Calculated properties

Q: What does r²SCAN give for an interfacial O-vacancy–NH complex at the amorphous Al2O3/β-Ga2O3(-201) interface (1.1 Å on the β-Ga2O3 side of interface 1) (remark: one site in one model; a metastable level in HSE06; the passivant doesn't stay bonded at the defect; includes a wider rearrangement of the stack; the same calculation in HSE06 missed its lab check)?
A: The transition level above valence band of β-Ga2O3 (+2/+1) is 1.07 eV and the transition level above valence band of β-Ga2O3 (+1/0) is 0.25 eV.

Task: estimate the HSE result for La incorporated on the Hf sublattice complexed with W incorporated on the Hf sublattice (LaHf–WHf) in monoclinic HfO2 (P21/c) (lowest-energy configuration for each charge state) (remark: not checked against measurements).
Answer: relaxation volume (charge +1, Fermi level at the valence band top) 9.1 Å³, relaxation volume (charge +1, Fermi level at the conduction band bottom) 9.2 Å³, slope of the formation energy with tensile biaxial strain in the (001) plane (charge +1, Fermi level at the valence band top) -125 meV/% and slope of the formation energy with tensile strain under uniaxial stress along [100] (charge +1, Fermi level at the valence band top) -31 meV/%

Task: estimate the GGA-PBEsol result for the band of the C-C stretch of CH2 bonded to C and Si (mixed with the C-C stretch of CH3 bonded to C; one mode per cell) at the reacting site after the step O-H* + Si(nPr)Cl3 → O-Si(nPr)Cl2* + HCl on a-SiO2 terminated by OH at an areal density of 4.1 nm⁻² (in-plane cell area of 1.5 nm²) (remark: not checked against measurements; one small patch, and a learned potential made the glass; the product may have lower forms).
Answer: infrared intensity (per cell, field normal to the surface) 0.4 km/mol

Task: estimate the HSE result for Al_Hf defect near the interface between amorphous HfO2 and the amorphous Al2O3 beneath it (site in the amorphous HfO2 film, 5.5 Å off interface 2, CN = 6 (O)) (remark: one site in one model).
Answer: net spin moment (charge state -1) 0.00 μB, length of the Al atom's shortest bond, to O (charge state -1) 1.833 Å and intrinsic atomic orbital (IAO) charge of the Al atom (charge state -1) 1.17 e